First-principles data

When an arsenic substitutional on aluminum in wurtzite AlN [P6$_3$mc] (charge -3, spin 1/2, about C1 symmetry, nucleus: Al with 4 N at 1.81 to 1.90 Å, 3.22 Å from the atom with the most spin) is calculated with HSE06 hybrid DFT (remark: this charge is never the stable one; the isotropic part lacks core polarization), the principal ²⁷Al hyperfine coupling of smallest magnitude is 28.5 MHz, the aluminum-27 A-tensor principal value ranked second by magnitude is 28.8 MHz and the ²⁷Al principal hyperfine constant A$_{ii}$ (largest in magnitude) is 34.1 MHz.

We ran HSE06 hybrid DFT on a carbon substitutional on oxygen in α-Al$_2$O$_3$ [R$\bar{3}$c] (charge +1, spin 1/2, about C1 symmetry, nucleus: Al with 6 O at 1.83 to 1.97 Å, 2.92 Å from the atom with the most spin) (remark: this charge is never the stable one; the isotropic part lacks core polarization) and found that its principal ²⁷Al hyperfine coupling of smallest magnitude is 13.7 MHz, its aluminum-27 A-tensor principal value ranked second by magnitude is 14.5 MHz and its ²⁷Al principal hyperfine constant A$_{ii}$ (largest in magnitude) is 18.8 MHz.